Computed values

* Hf2TiSnS8 (C2/m), sheet, 1 layer: optB88-vdW calculated band gap 0.58 eV
* VMo2 (P21/m), (010) surface, 10.9 Å film: LDA work function 4.82 eV
* Al1 As3 Ga4 N2 (#160), neutral missing As atom (site 2 of 3), relative to the pure elements, supercell of 30 atoms: r2SCAN+D3(BJ) defect formation energy 2.10 eV
* (11-20)-oriented Ca1 Cu2 S2 surface (#164), film thickness 3.8 Å: r2SCAN surface energy 0.61 J/m²
* Mg5 Zr4, (101)-oriented film, film thickness ca. 8 Å, Miller indices {103} in the underlying tetragonal lattice, Cd substitution at the outermost Mg positions: r2SCAN density of states within about 0.2 eV of the Fermi level 0.754 states/eV per atom
* ordered Hf0.25Zr0.75S2 (#10): HSE03 (remark: doubtful) mean electron mass 0.65 electron masses
* Hf2 Pt3 S7 Se3 (#8): rVV10 calculated band gap 0.45 eV
* Ag2Cu3AuI8 (C2): SevenNet-l3i5 (machine-learned potential) shear modulus (Hill average) 4.39 GPa, Young's modulus (Hill average) 10.99 GPa, highest zone-centre vibration of the computed cell 150.8 cm⁻¹, energy of mixing from AgCu2I4 and AgAu2I4 in the I-4 structure -1.137 meV/atom, Poisson's ratio (Hill average) 0.251, longitudinal speed of sound in a polycrystal 1.569 km/s
* (11-20)-oriented Al3 Cu2 surface (#164), film thickness 8.2 Å: HISS work function 4.56 eV
* Hg1 S6 Se2 Zn7 (#156), neutral missing Zn atom (site 6 of 7), supercell of 48 atoms: r2SCAN mean outward shift of the defect site's first shell of neighbours -0.048 Å, largest shift of a host atom 0.192 Å
* Al3 Co3 Li3 Nb2 Ta1 (#44): HSE06 mean distance from Nb to its 8 nearest neighbours 2.546 Å
* Ag1 S6 V3 (#148): PBEsol elastic constant C33 63.06 GPa, elastic constant C44 4.26 GPa, Poisson's ratio (Hill average) 0.341
* Cu5 Pd7, (100)-oriented film, thickness ≈ 7 Å, indexed as {10-10} in the underlying hexagonal cell, Zn substituted for the outermost Cu: PBEsol density of states within about 0.2 eV of the Fermi level 1.165 states/eV per atom
* In4 Mg1 S8 Sn1 (#160), Pb substituting for In (6-fold site), substituted fraction x = 1/8: HSE06 density of states within about 0.4 eV of the Fermi level 0.100 states/eV per atom
* MgTa2S4 (Pnnm): PBEsol shear modulus (Hill average) 61.79 GPa, Young's modulus (Hill average) 153.0 GPa, Poisson's ratio (Hill average) 0.238, longitudinal speed of sound in a polycrystal 5.079 km/s, transverse speed of sound in a polycrystal 2.979 km/s, elastic Debye temperature 378.5 K
* CsRbK2OI2 (I4mm), neutral O interstitial, 35-atom cell: DD-PBE0 calculated widest gap near the Fermi level 4.080 eV, calculated gap between filled and empty levels 4.080 eV
* (11-20)-oriented Ir1 O6 Po1 Rb1 surface (#149), film thickness 5.5 Å: r2SCAN ionization potential 5.88 eV
* Cd1 Hg1 Mg2 Se1 Te3 (#1): PET-OMAD-S (machine-learned potential) volume 32.1 Å³ per atom
* Sc6AgTe2 (P-62m), (10-10) surface, 13.5 Å film: r2SCAN+rVV10 density of states within about 0.2 eV of the Fermi level 1.188 states/eV per atom
* Sc3BC3, (110) film, about 12 Å thick (on the ordered crystal's own axes), with Mg for the outermost Sc: PBEsol density of states within about 0.2 eV of the Fermi level 0.390 states/eV per atom
* Al1 V7 (#166): r2SCAN lattice constant a 8.518 Å, lattice constant c 10.32 Å
* (10-10)-oriented Al2 Ti1 surface (#194), film thickness 13.2 Å: r2SCAN work function 4.09 eV
* Bi1 Ga1 Sb2 Te6 (#1), neutral missing Sb atom (site 1 of 2), supercell of 30 atoms: HSE06+D3(BJ) calculated widest gap near the Fermi level 0.669 eV, calculated gap between filled and empty levels 0.000 eV
* Ba1 Pb4 S1 Te4 (#71): PBEsol volume 33.2 Å³ per atom